When La3BC3 in Cmcm is calculated with r2SCAN, the electrons per atom (filled shells, La 5d) is 1.8, the electrons per atom (filled shells, La 4f) is 0.2, the band centre from the Fermi level (filled shells, La 4f) is -1.66 eV, the electrons per atom (filled shells, B 2p) is 2.3, the electrons per atom (filled shells, C 2p) is 3.3 and the band centre from the Fermi level (filled shells, C 2p) is -2.17 eV. We ran r2SCAN on HfZrSbP in P63mc and found that its electrons per atom (filled shells, Sb 5p) is 3.6, its band centre from the Fermi level (filled shells, Sb 5p) is -3.01 eV, its electrons per atom (filled shells, P 3p) is 3.7 and its band centre from the Fermi level (filled shells, P 3p) is -4.30 eV. When ZnBeSe2 in P3m1 is calculated with r2SCAN, the electrons per atom (filled shells, Zn 3d) is 10, the band centre from the valence band top (filled shells, Zn 3d) is -6.60 eV, the electrons per atom (filled shells, Se 4p) is 4.8 and the band centre from the valence band top (filled shells, Se 4p) is -2.86 eV. When Ba2Zn4GaSn3 in P-4m2 is calculated with r2SCAN, the electrons per atom (filled shells, Ga 4p) is 2.7, the band centre from the Fermi level (filled shells, Ga 4p) is -2.49 eV, the electrons per atom (filled shells, Sn 5s) is 1.7, the band centre from the Fermi level (filled shells, Sn 5s) is -7.39 eV, the electrons per atom (filled shells, Sn 5p) is 3.8 and the band centre from the Fermi level (filled shells, Sn 5p) is -2.38 eV. When Ti2CO in I41/amd is calculated with r2SCAN, the electrons per atom (filled shells, Ti 3d) is 2.6, the band centre from the Fermi level (filled shells, Ti 3d) is -3.69 eV, the electrons per atom (filled shells, C 2p) is 3.4, the band centre from the Fermi level (filled shells, C 2p) is -4.12 eV, the electrons per atom (filled shells, O 2p) is 5.0 and the band centre from the Fermi level (filled shells, O 2p) is -7.18 eV. We ran r2SCAN+rVV10 on C12H20Cl8N2Ni3O2 in P-1 and found that its electrons per atom (filled shells, N 2p) is 3.3, its band centre from the valence band top (filled shells, N 2p) is -7.01 eV, its electrons per atom (filled shells, H 1s) is 0.6, its band centre from the valence band top (filled shells, H 1s) is -6.18 eV, its electrons per atom (filled shells, Ni 3d) is 8.3 and its band centre from the valence band top (filled shells, Ni 3d) is -1.58 eV. We ran r2SCAN on Y4GeSe2S in P2/m and found that its electrons per atom (filled shells, Y 4d) is 2.1, its electrons per atom (filled shells, Ge 4s) is 1.3, its band centre from the Fermi level (filled shells, Ge 4s) is -8.70 eV, its electrons per atom (filled shells, Ge 4p) is 3.3, its band centre from the Fermi level (filled shells, Ge 4p) is -2.18 eV and its electrons per atom (filled shells, Se 4p) is 4.7. We ran r2SCAN on TlGa2F9 in P321 and found that its electrons per atom (filled shells, Tl 6s) is 0.6, its band centre from the valence band top (filled shells, Tl 6s) is -4.50 eV, its electrons per atom (filled shells, Tl 6p) is 0.5, its band centre from the valence band top (filled shells, Tl 6p) is -2.30 eV, its electrons per atom (filled shells, Ga 4s) is 0.4 and its band centre from the valence band top (filled shells, Ga 4s) is -4.97 eV. We ran r2SCAN on Y3Mn2Ge7 in Cmmm and found that its electrons per atom (filled shells, Ge 4p) is 2.8 and its band centre from the Fermi level (filled shells, Ge 4p) is -3.20 eV. When AgHg3As2Cl3 in C2/c is calculated with r2SCAN+rVV10, the electrons per atom (filled shells, As 4p) is 3.8, the electrons per atom (filled shells, Cl 3p) is 5.7 and the band centre from the valence band top (filled shells, Cl 3p) is -2.24 eV. We ran r2SCAN+rVV10 on Ba2AgTe in Cmcm and found that its electrons per atom (filled shells, Ba 5p) is 6.0, its band centre from the Fermi level (filled shells, Ba 5p) is -14.65 eV, its electrons per atom (filled shells, Ag 4d) is 9.9, its band centre from the Fermi level (filled shells, Ag 4d) is -4.96 eV, its electrons per atom (filled shells, Te 5s) is 1.9 and its band centre from the Fermi level (filled shells, Te 5s) is -11.54 eV. When Cs2CeCl4F2 in C2/m is calculated with r2SCAN+rVV10, the electrons per atom (filled shells, Cs 5p) is 6.0, the band centre from the valence band top (filled shells, Cs 5p) is -5.49 eV, the electrons per atom (filled shells, Ce 5d) is 1.4, the band centre from the valence band top (filled shells, Ce 5d) is -2.14 eV, the electrons per atom (filled shells, Ce 4f) is 0.9 and the band centre from the valence band top (filled shells, Ce 4f) is -1.21 eV.